Simulation summary

added Y atom in a-Ti<sub>35</sub>Al<sub>15</sub>N<sub>50</sub>, starting positions at the largest voids, after relaxation, mean over sites by PBEsol on r2SCAN geometries (remark: not checked against measurements; a learned potential made the glass; the glass settled further at some sites) => incorporation energy with respect to bulk Y -1.68 eV
Au in Fm-3m, no. 225, Ca<sub>Au</sub> center by optB86b-vdW on r2SCAN geometries (remark: not checked against measurements) => heat of solution of Ca from bulk calcium -2.14 eV
WSi<sub>2</sub> in I4/mmm, no. 139, Ge<sub>W</sub> center by optB86b-vdW on r2SCAN geometries (remark: not checked against measurements; may not be converged with the cell's size) => Ge impurity formation energy, referenced to bulk Ge and bulk W 5.14 eV
one excess W atom in hydrogenated a-SiN at 20 at.% H, q = +2, midgap Fermi level, mean over the most stable site in each supercell by HSE06 on r2SCAN geometries (remark: not checked against measurements; the glass is a bond-switching model; the glass settled further in some cells) => E<sub>sol</sub> (ref. free W atom) -3.52 eV
an extra V atom in amorphous Cu50Zr50, relaxed from the largest voids, mean over sites by RPBE on r2SCAN geometries (remark: not checked against measurements; a learned potential made the glass) => incorporation energy with respect to bulk V 0.83 eV, saddle-point energy of the lowest-barrier hop relative to bulk V 1.46 eV
an extra Ta atom in amorphous TiB2, relaxed from the largest voids, mean over sites by RPBE on r2SCAN geometries (remark: not checked against measurements; a learned potential made the glass; the glass settled further at some sites) => incorporation energy with respect to bulk Ta -1.09 eV
NbAl<sub>3</sub> in I4/mmm, no. 139, Sn<sub>Al</sub> center, lowest-energy inequivalent site, rich limits bounded by the elemental phases or spontaneous vacancy formation, competing compounds not considered by PBEsol on r2SCAN geometries (remark: not checked against measurements) => heat of solution of bulk tin at the Nb-rich limit 0.17 eV, heat of solution of bulk tin at the Al-rich limit 0.74 eV
WN in Pm-3m, no. 221, K<sub>W</sub> center, chemical-potential range limited by precipitation of the pure elements or by vacancies forming spontaneously, without other compounds as competing phases by PBEsol on r2SCAN geometries (remark: not checked against measurements) => heat of solution of bulk potassium at the W-rich limit 7.69 eV, heat of solution of bulk potassium at the N-rich limit 6.60 eV
Ni<sub>2</sub>Al<sub>3</sub> in P-3m1, no. 164, Rh<sub>Al</sub> center, lowest-energy inequivalent site by DFT-r2SCAN (remark: not checked against measurements) => Rh impurity formation energy, referenced to bulk Rh and bulk Al 1.27 eV
an extra Zn atom in amorphous Zr2Al2O7, charge +1, Fermi level at mid-gap, mean over cells' lowest sites by DD-PBE0 on r2SCAN geometries (remark: not checked against measurements; a learned potential made the glass; charge or spin leaves the guest in some cells) => E<sub>sol</sub> (ref. free Zn atom) -0.09 eV
Mo<sub>3</sub>Si in Pm-3n, no. 223, Cu<sub>Si</sub> center by RPBE on r2SCAN geometries (remark: not checked against measurements) => Cu impurity formation energy, referenced to bulk Cu and bulk Si 1.43 eV
RhAl in Pm-3m, Ni on Rh's site, rich limits set by the pure elements or spontaneous vacancies, ignoring other compounds by DFT-r2SCAN (remark: not checked against measurements) => heat of solution of bulk nickel at the Rh-rich limit 1.14 eV, heat of solution of bulk nickel at the Al-rich limit -0.65 eV